Simulation summary

tetragonal Ag2PRbS4 (I-42m) (in the Na2RbPS4 lattice) was studied in hybrid DFT (HSE06), where its theoretical electronic band gap equals 1.93 eV.
tetragonal La4O8Pt3 (I4/mmm) was studied in MACE-MPA-0 (machine-learned potential) (remark: without LO-TO splitting), where its highest optical phonon frequency at Γ equals 445 cm-1.
cubic Ca6HfS8 (Fm-3m) was studied in DFT-PBEsol, where its B_0 equals 55 GPa.
tetragonal C4TaTi4 (I4/m) was studied in MACE-MPA-0 (machine-learned potential), where its VRH shear modulus G equals 163.7 GPa, its aggregate Young's modulus Y (VRH) equals 403.5 GPa, its C11 equals 487.0 GPa, its C12 equals 125.6 GPa, its C13 equals 132.3 GPa and its C33 equals 508.2 GPa.